Calculated properties

Calculations on the reaction [C2H5O]* + Hf(NEtMe)4 → NEtMe* + [C2H5O]Hf(NEtMe)3 (Hf(NEtMe)4 = tetrakis(ethylmethylamido)hafnium) at a full inhibitor layer of ethanol (bound by EtOH + OH* → C2H5O* + H2O; 5.9 per nm²) on a-HfO2 with an OH site density of 6.7 sites/nm² (simulation cell cross-section 1.19 nm²) with r2SCAN+rVV10 (remark: not checked against measurements; one patch of a glass that a learned potential made) yield a final-state energy with products adsorbed, relative to reactants at infinite separation of -0.18 eV and an energy of the separated products relative to the separated reactants of 0.41 eV. Calculations on the reaction Ru(EtCp)2 → C14H17Ru* + H* (by C-H scission, on the surface's metal atoms; Ru(EtCp)2 = bis(ethylcyclopentadienyl)ruthenium) at a full inhibitor layer of (dimethylamino)dimethyl(octyl)silane (bound by SiMe2(nOct)(NMe2) → SiC12H28N* + ½ H2; 1.1 per nm²), less one molecule per cell, on pristine TiN(100) (in-plane cell area 1.78 nm², pressure of the gas 10 Pa) with transition-state theory on r2SCAN+rVV10 (remark: not checked against measurements; assumes that the H is carried off; its electronic state is in doubt; with estimated vibrations) yield a log10 of the net rate per site in s⁻¹ at 150 °C, for this reaction in the absence of competing ones of -3.4, a log10 of the net rate per site in s⁻¹ at 250 °C, for this reaction in the absence of competing ones of -2.7 and a log10 of the net rate per site in s⁻¹ at 350 °C, for this reaction in the absence of competing ones of -2.4. With transition-state theory on optB88-vdW//r2SCAN+rVV10, we obtain for the reaction Ru(PhEt)(Et-chd) → Ru(Et-chd)* + PhEt* (Ru(PhEt)(Et-chd) = (1-ethyl-1,4-cyclohexadiene)(ethylbenzene)ruthenium) on clean Cu(111) (in-plane cell area 1.48 nm², pressure of the gas 10 Pa) (remark: r2SCAN+rVV10 missed its lab check on sticking probabilities; a by-product's leaving isn't counted; the product can fall back, so it assumes a further step that takes 1 s; the saddle may be that of another motion) a log10 of the net rate per site in s⁻¹ at 150 °C, for this reaction in the absence of competing ones of 2.6, a log10 of the net rate per site in s⁻¹ at 250 °C, for this reaction in the absence of competing ones of 1.5, a log10 of the net rate per site in s⁻¹ at 350 °C, for this reaction in the absence of competing ones of -0.5 and a log10 of the net rate per site in s⁻¹ at 450 °C, for this reaction in the absence of competing ones of -2.1. With rev-vdW-DF2//r2SCAN+rVV10, we obtain for the reaction Si-H* + Hf(NEtMe)4 → Si-NEtMe* + HfH(NEtMe)3 (Hf(NEtMe)4 = tetrakis(ethylmethylamido)hafnium) on Si-H-terminated α-cristobalite SiO2(101) (4.9 groups/nm²) (simulation cell cross-section 1.63 nm²) (remark: not checked against measurements) a final-state energy with products adsorbed, relative to reactants at infinite separation of 0.03 eV, an energy of the separated products relative to the separated reactants of 0.17 eV and a by-product desorption energy of 0.13 eV. Calculations on HfCl4 adsorbed on a full inhibitor layer of imidazole (bound by imidazole → C3H3N2* + ½ H2; 6.1 per nm²) on clean W(110) (simulation cell cross-section 1.48 nm²) with optB88-vdW//r2SCAN+rVV10 (remark: not checked against measurements) yield a molecular adsorption energy (negative if bound) of -1.13 eV. With r2SCAN+rVV10, we obtain for tetrakis(dimethylamido)hafnium adsorbed on a full inhibitor layer of aniline (bound by aniline → C6H6N* + ½ H2; 4.0 per nm²) on (2×2) oxygen-covered Ru(0001) surface (¼ ML in threefold hcp sites) (simulation cell cross-section 1.76 nm²) a shortest distance from the molecule's Hf to an inhibitor's H of 3.23 angstrom, a z(Hf, precursor) − z(top heavy atom, undisturbed layer) of 3.2 angstrom and a net Bader charge of the adsorbed molecule of 0.01 e. With r2SCAN+rVV10, we obtain for the reaction Ge-H* + MoF6 → Ge-F* + MoHF5 on Si0.5Ge0.5(100)-(2×1):H (1 H per dimer atom) (simulation cell cross-section 1.22 nm²) (remark: this method missed its lab check on barriers; a higher saddle may lie on the way; one random arrangement of the alloy; the path was followed in a higher electronic state) an energy of the transition state with respect to the separated reactants of 0.35 eV. With RPBE//r2SCAN+rVV10, we obtain for the reaction Ru(CO)3(tmm·H)* + H2 → RuH(CO)3(tmm·H)* + H* (with that H on an atom that held the fragment) on disordered RuO2 layer on Ru(0001), with 3.8 OH per nm² (a model of ruthenium's native oxide), carrying the product of O-H* + Ru(tmm)(CO)3 → O-Ru(CO)3(tmm·H)* (simulation cell cross-section 1.57 nm²) (remark: not checked against measurements; its electronic state is in doubt; one patch of a glass that a learned potential made; the reference surface relaxed to a lower form) a barrier height measured from the adsorbed state of 1.59 eV, an energy of the transition state with respect to the separated reactants of 1.72 eV and a final-state energy with products adsorbed, relative to reactants at infinite separation of 0.74 eV. With transition-state theory on HSE06-D3(BJ)//r2SCAN+rVV10, we obtain for the reaction O-H* + Ru(EtCp)2 → O-Ru(EtCp)* + EtCpH (Ru(EtCp)2 = bis(ethylcyclopentadienyl)ruthenium) at a full inhibitor layer of 3-hexyne (bound by hexyne + H* → C6H11*; 2.7 per nm²) on OH-terminated a-MoO3 (4.1 OH/nm²) as a model for molybdenum native oxide (in-plane cell area 1.46 nm², pressure of the gas 10 Pa) (remark: not checked against measurements; a higher saddle may lie on the way; a lower path may exist; from a constrained structure, not a true saddle; one patch of a glass that a learned potential made; with estimated vibrations) a log10 of the net rate per site in s⁻¹ at 150 °C, for this reaction in the absence of competing ones of -29.4, a log10 of the net rate per site in s⁻¹ at 250 °C, for this reaction in the absence of competing ones of -24.0 and a log10 of the net rate per site in s⁻¹ at 350 °C, for this reaction in the absence of competing ones of -20.3. Calculations on the reaction Ru(C5H5)(CO)2* + H2 → RuH(CO)2* + CpH on amorphous Ta2O5 with 4.7 OH per nm², carrying the product of O-H* + RuCpEt(CO)2 → O-Ru(C5H5)(CO)2* + C2H6 (1.27 nm² cell) with r2SCAN+rVV10 (remark: one patch of a glass that a learned potential made; the slab has a lower form) yield a QTAIM charge of the reacting Ru atom at the transition state of 0.79 e. Calculations on the reaction C6H15O3Si* + H2O → Si(nPr)(OMe)3 + OH* at a full inhibitor layer of trimethoxy(propyl)silane (bound by Si(nPr)(OMe)3 → SiC6H15O3* + ½ H2; 1.8 per nm²) on clean Pt(111) (simulation cell cross-section 1.67 nm²) with RPBE//r2SCAN+rVV10 (remark: r2SCAN+rVV10 missed its lab check on layers' densities and losses) yield a barrier height measured from the adsorbed state of 1.69 eV, an energy of the transition state with respect to the separated reactants of 1.91 eV, a final-state energy with products adsorbed, relative to reactants at infinite separation of 0.53 eV, an energy of the separated products relative to the separated reactants of -0.51 eV and a by-product desorption energy of -1.04 eV. Calculations on Mo(CO)6 adsorbed on a full inhibitor layer of diethyl sulfide (bound by Et2S → C2H5S* + C2H5*; 2.6 per nm²) on clean Mo(110) (in-plane cell area 1.54 nm², pressure of the gas 10 Pa) with transition-state theory on optB88-vdW//r2SCAN+rVV10 (remark: not checked against measurements; with estimated vibrations) yield a log10 of the fractional coverage of physisorbed or chemisorbed intact molecules in equilibrium with the gas at 250 °C, not counting reactions of -7.0.